Simulation summary

DFT-r2SCAN run on La2Ni2GeSi (P4mm, no. 99), neutral nickel monovacancy (V_Ni), 24-atom cell finished: average displacement of first-nearest-neighbor atoms away from the defect site = 0.029 Å, maximum change in position of a host atom = 0.081 Å
DFT-r2SCAN run on In4Ga3P6As (Imm2), neutral P vacancy (site 3 of 6), 28-atom cell finished: average displacement of first-nearest-neighbor atoms away from the defect site = -0.266 Å, maximum change in position of a host atom = 0.275 Å
DFT-r2SCAN run on L10 TaIr, neutral tantalum antisite on the iridium site (Ta_Ir), 32-atom cell finished: average displacement of first-nearest-neighbor atoms away from the defect site = 0.070 Å, maximum change in position of a host atom = 0.245 Å
DFT-r2SCAN run on HfNi4Al3 (R-3m, no. 166), neutral nickel antisite on the hafnium site (Ni_Hf), 32-atom cell finished: average displacement of first-nearest-neighbor atoms away from the defect site = -0.073 Å, maximum change in position of a host atom = 0.102 Å
DFT-r2SCAN run on BaPt4Al6 (P-6m2, no. 187), neutral aluminum monovacancy (V_Al) (11-fold site), 33-atom cell finished: average displacement of first-nearest-neighbor atoms away from the defect site = 0.007 Å, maximum change in position of a host atom = 0.086 Å
DFT-r2SCAN run on Cs3RbCd2Pb2 (Pm, no. 6), neutral cesium monovacancy (V_Cs) (site 3 of 3), 32-atom cell finished: average displacement of first-nearest-neighbor atoms away from the defect site = -0.068 Å, maximum change in position of a host atom = 0.724 Å
DFT-r2SCAN run on KMgBi (P4/nmm, no. 129), neutral magnesium monovacancy (V_Mg), 24-atom cell finished: average displacement of first-nearest-neighbor atoms away from the defect site = -0.011 Å, maximum change in position of a host atom = 0.118 Å
DFT-r2SCAN run on Ti5Co6Cu (C2/m, no. 12), neutral titanium monovacancy (V_Ti) (site 1 of 3), 24-atom cell finished: average displacement of first-nearest-neighbor atoms away from the defect site = 0.021 Å, maximum change in position of a host atom = 0.174 Å
DFT-r2SCAN run on Sc5Ni2Sn (Fmmm), neutral Sc vacancy (3-fold site), 32-atom cell finished: average displacement of first-nearest-neighbor atoms away from the defect site = 0.237 Å, maximum change in position of a host atom = 0.692 Å
DFT-r2SCAN run on YCuIn5 (P4/mmm, no. 123), neutral copper antisite on the indium site (Cu_In) (12-fold site), 28-atom cell finished: average displacement of first-nearest-neighbor atoms away from the defect site = -0.087 Å, maximum change in position of a host atom = 0.149 Å
DFT-r2SCAN run on In4N2AsSb (Pmm2, no. 25), neutral antimony monovacancy (V_Sb), 32-atom cell finished: average displacement of first-nearest-neighbor atoms away from the defect site = -0.370 Å, maximum change in position of a host atom = 0.605 Å
DFT-r2SCAN run on Ti4CrCN4 (C2/m, no. 12), neutral titanium monovacancy (V_Ti) (next to 1 C and 5 N), 30-atom cell (remark: not the ground state) finished: average displacement of first-nearest-neighbor atoms away from the defect site = 0.090 Å, maximum change in position of a host atom = 0.120 Å
DFT-r2SCAN run on B1 KBr, neutral potassium monovacancy (V_K), 54-atom cell finished: average displacement of first-nearest-neighbor atoms away from the defect site = 0.121 Å, maximum change in position of a host atom = 0.121 Å
DFT-PBEsol run on Y3Pt8Cu (Cm, no. 8), neutral platinum monovacancy (V_Pt) (site 3 of 4), 36-atom cell finished: average displacement of first-nearest-neighbor atoms away from the defect site = -0.017 Å, maximum change in position of a host atom = 0.290 Å
DFT-r2SCAN run on Ta3Mn7FeAl (P3m1, no. 156), neutral tantalum monovacancy (V_Ta) (next to 3 Al, 3 Fe, 9 Mn and 1 Ta), 36-atom cell finished: average displacement of first-nearest-neighbor atoms away from the defect site = 0.001 Å, maximum change in position of a host atom = 0.078 Å
DFT-r2SCAN run on Fe6IrGa (R-3m, no. 166), neutral iron antisite on the gallium site (Fe_Ga), 32-atom cell finished: average displacement of first-nearest-neighbor atoms away from the defect site = -0.044 Å, maximum change in position of a host atom = 0.046 Å
DFT-PBEsol run on Co3Pd2CuSe8 (R3m, no. 160), neutral copper antisite on the palladium site (Cu_Pd) (4-fold site), 28-atom cell finished: average displacement of first-nearest-neighbor atoms away from the defect site = -0.043 Å, maximum change in position of a host atom = 0.049 Å
DFT-r2SCAN run on Ta2Mo5 (R-3m, no. 166), neutral molybdenum monovacancy (V_Mo) (next to 2 Mo and 6 Ta), 28-atom cell finished: average displacement of first-nearest-neighbor atoms away from the defect site = -0.053 Å, maximum change in position of a host atom = 0.060 Å
DFT-r2SCAN run on LaAuOS (Cmme, no. 67), neutral lanthanum antisite on the gold site (La_Au), 32-atom cell finished: average displacement of first-nearest-neighbor atoms away from the defect site = 0.125 Å, maximum change in position of a host atom = 1.409 Å
DFT-r2SCAN run on Sr2Rh3PtGa4 (P-4m2, no. 115), neutral rhodium monovacancy (V_Rh) (5-fold site), 30-atom cell finished: average displacement of first-nearest-neighbor atoms away from the defect site = 0.039 Å, maximum change in position of a host atom = 0.163 Å
DFT-r2SCAN run on Mg4LaCu (P-62m, no. 189), neutral lanthanum monovacancy (V_La), 54-atom cell finished: average displacement of first-nearest-neighbor atoms away from the defect site = -0.034 Å, maximum change in position of a host atom = 0.204 Å
DFT-PBEsol run on Co5PtAl6 (Cmmm, no. 65), neutral aluminum antisite on the cobalt site (Al_Co) (site 3 of 3), 36-atom cell finished: average displacement of first-nearest-neighbor atoms away from the defect site = 0.103 Å, maximum change in position of a host atom = 0.119 Å
DFT-r2SCAN run on NbW2Mo3Co7 (R3m, no. 160), neutral cobalt antisite on the niobium site (Co_Nb), 52-atom cell finished: average displacement of first-nearest-neighbor atoms away from the defect site = -0.054 Å, maximum change in position of a host atom = 0.105 Å
DFT-HSE06 run on MgCdSeTe (Cc, no. 9), neutral selenium monovacancy (V_Se), 32-atom cell finished: average displacement of first-nearest-neighbor atoms away from the defect site = -0.177 Å, maximum change in position of a host atom = 0.777 Å